[transition-state theory on HSE06-D3(BJ)//r2SCAN+rVV10] SiOCH, modeled as methylated amorphous SiO2 with 2.8 Si-CH3 and 1.4 OH per nm², N,N-dimethylaniline adsorbed, 1.45 nm² supercell (remark: not checked against measurements; one patch of a glass that a learned potential made; the slab may have a lower form): Arrhenius activation energy of molecular desorption at 250 °C = 0.88 eV, log10 of the first-order rate constant for molecular desorption in s⁻¹ at 150 °C = 7.8, log10 of the first-order rate constant for molecular desorption in s⁻¹ at 250 °C = 9.8, log10 of the first-order rate constant for molecular desorption in s⁻¹ at 350 °C = 11.1, log10 of the first-order rate constant for molecular desorption in s⁻¹ at 450 °C = 12.1
[transition-state theory on r2SCAN+rVV10] clean Ru(0001), bis(cyclopentadienyl)cobalt adsorbed, 1.01 nm² supercell: Arrhenius activation energy of molecular desorption at 250 °C = 1.88 eV, log10 of the pre-exponential factor for molecular desorption in s⁻¹ at 250 °C = 16.9, log10 of the first-order rate constant for molecular desorption in s⁻¹ at 150 °C = -5.5, log10 of the first-order rate constant for molecular desorption in s⁻¹ at 250 °C = -1.2, log10 of the first-order rate constant for molecular desorption in s⁻¹ at 350 °C = 1.7, log10 of the first-order rate constant for molecular desorption in s⁻¹ at 450 °C = 3.7
[transition-state theory on r2SCAN+rVV10] a-Al2O3 (7.2 OH/nm²), MoCl5 adsorbed on a full inhibitor layer of (dimethylamino)trimethylsilane (bound by SiMe3(NMe2) + H* → SiC3H9* + C2H7N; 2.7 per nm²), 1.11 nm² supercell (remark: not checked against measurements; one patch of a glass that a learned potential made; the slab has a lower form; with estimated vibrations): Arrhenius activation energy of molecular desorption at 400 °C = 0.53 eV, log10 of the pre-exponential factor for molecular desorption in s⁻¹ at 400 °C = 16.5, log10 of the first-order rate constant for molecular desorption in s⁻¹ at 250 °C = 11.4, log10 of the first-order rate constant for molecular desorption in s⁻¹ at 400 °C = 12.6
[transition-state theory on r2SCAN+rVV10] bare W(110), MoCl5 adsorbed on a full inhibitor layer of isopropanol (bound by iPrOH → C3H7O* + ½ H2; 4.0 per nm²), less one molecule per cell,, 1.48 nm² cell (remark: not checked against measurements; with estimated vibrations): Arrhenius activation energy of molecular desorption at 400 °C = 5.20 eV, log10 of the pre-exponential factor for molecular desorption in s⁻¹ at 400 °C = 18.7, log10 of the first-order rate constant for molecular desorption in s⁻¹ at 250 °C = -31.4, log10 of the first-order rate constant for molecular desorption in s⁻¹ at 400 °C = -20.2, log10 of the first-order rate constant for molecular desorption in s⁻¹ at 550 °C = -13.1
[transition-state theory on optB88-vdW//r2SCAN+rVV10] TiN(111) surface with a full O monolayer at bulk-continuation N sites, one in three O present as O-H, MoO2Cl2 adsorbed on a full inhibitor layer of trimethoxy(propyl)silane (bound by Si(nPr)(OMe)3 + H* → SiC5H13O2* + CH4O; 1.8 per nm²), 1.62 nm² supercell (remark: not checked against measurements; the adsorbed precursor is ionized, so this holds only at about one per cell; with estimated vibrations): Arrhenius activation energy of molecular desorption at 400 °C = 0.79 eV, log10 of the first-order rate constant for molecular desorption in s⁻¹ at 250 °C = 8.7, log10 of the first-order rate constant for molecular desorption in s⁻¹ at 400 °C = 10.5, log10 of the first-order rate constant for molecular desorption in s⁻¹ at 550 °C = 11.5
[transition-state theory on ωB97M-V//r2SCAN+rVV10] hydroxylated monoclinic ZrO2(-111), with 4.5 bridging OH per nm², tetrakis(dimethylamido)hafnium adsorbed on a full inhibitor layer of butanethiol (bound by BuSH + OH* → C4H9S* + H2O; 3.0 per nm²), less one molecule per cell,, 1.33 nm² cell (remark: not checked against measurements; with estimated vibrations): Arrhenius activation energy of molecular desorption at 250 °C = 1.71 eV, log10 of the first-order rate constant for molecular desorption in s⁻¹ at 150 °C = 4.7, log10 of the first-order rate constant for molecular desorption in s⁻¹ at 250 °C = 8.6, log10 of the first-order rate constant for molecular desorption in s⁻¹ at 350 °C = 11.3
[transition-state theory on optB88-vdW//r2SCAN+rVV10] a-HfO2 (6.7 OH/nm²), H2O adsorbed on a full inhibitor layer of benzenethiol (bound by PhSH + OH* → C6H5S* + H2O; 4.2 per nm²), 1.19 nm² supercell (remark: r2SCAN+rVV10 missed its lab check on layers' densities and losses; one patch of a glass that a learned potential made): Arrhenius activation energy of molecular desorption at 250 °C = 0.94 eV, log10 of the first-order rate constant for molecular desorption in s⁻¹ at 150 °C = 5.3, log10 of the first-order rate constant for molecular desorption in s⁻¹ at 250 °C = 7.4, log10 of the first-order rate constant for molecular desorption in s⁻¹ at 350 °C = 8.9, log10 of the first-order rate constant for molecular desorption in s⁻¹ at 450 °C = 9.9
[transition-state theory on r2SCAN+rVV10] a-Si3N4 surface bearing 4.3 NH2 groups and 4.3 NH groups per nm², RuO4 adsorbed on a full inhibitor layer of 2,2,6,6-tetramethyl-3,5-heptanedione (enol) (bound by Hthd + NH2* → C11H19O2* + NH3; 1.7 per nm²), 1.16 nm² supercell (remark: not checked against measurements; its electronic state is in doubt; one patch of a glass that a learned potential made; the slab has a lower form; with estimated vibrations): Arrhenius activation energy of molecular desorption at 250 °C = 0.43 eV, log10 of the pre-exponential factor for molecular desorption in s⁻¹ at 250 °C = 15.4, log10 of the first-order rate constant for molecular desorption in s⁻¹ at 150 °C = 10.2, log10 of the first-order rate constant for molecular desorption in s⁻¹ at 250 °C = 11.2, log10 of the first-order rate constant for molecular desorption in s⁻¹ at 350 °C = 11.9
[transition-state theory on rev-vdW-DF2//r2SCAN+rVV10] bare Mo(110), MoCl5 adsorbed on a full inhibitor layer of phenol (bound by phenol → C6H5O* + ½ H2; 2.6 per nm²), 1.54 nm² cell (remark: not checked against measurements; each molecule is taken to wait as the bound ion; the adsorbed precursor is ionized, so this holds only at about one per cell; with estimated vibrations): Arrhenius activation energy of molecular desorption at 400 °C = 1.09 eV, log10 of the first-order rate constant for molecular desorption in s⁻¹ at 250 °C = 6.3, log10 of the first-order rate constant for molecular desorption in s⁻¹ at 400 °C = 8.7, log10 of the first-order rate constant for molecular desorption in s⁻¹ at 550 °C = 10.2
[transition-state theory on HSE06-D3(BJ)//r2SCAN+rVV10] a-Ta2O5 (4.7 OH/nm²), tetrakis(dimethylamido)hafnium adsorbed on a full inhibitor layer of aniline (bound by aniline + OH* → C6H6N* + H2O; 3.9 per nm²), 1.27 nm² supercell (remark: not checked against measurements; one patch of a glass that a learned potential made; the slab has a lower form; with estimated vibrations): Arrhenius activation energy of molecular desorption at 250 °C = 0.70 eV, log10 of the first-order rate constant for molecular desorption in s⁻¹ at 150 °C = 10.7, log10 of the first-order rate constant for molecular desorption in s⁻¹ at 250 °C = 12.3
[transition-state theory on optB88-vdW//r2SCAN+rVV10] clean Cu(111), pyridine adsorbed, 0.88 nm² supercell (remark: not checked against measurements): Arrhenius activation energy of molecular desorption at 250 °C = 0.73 eV, log10 of the first-order rate constant for molecular desorption in s⁻¹ at 150 °C = 7.7, log10 of the first-order rate constant for molecular desorption in s⁻¹ at 250 °C = 9.4, log10 of the first-order rate constant for molecular desorption in s⁻¹ at 350 °C = 10.5, log10 of the first-order rate constant for molecular desorption in s⁻¹ at 450 °C = 11.3